Calculated properties

Sc$_{2}$InN$_{3}$ (space group Immm), (001) surface plane, 14.4 Å thick film by MACE-MPA-0 (machine-learned potential) -> surface energy γ 2.61 J/m²
SrAl$_{2}$Si$_{2}$ (space group P-3m1), (11-20) surface plane, 8.4 Å thick film by PBE+D4 (remark: doubtful: it includes the strain energy of another functional's geometry) -> surface energy γ 0.95 J/m²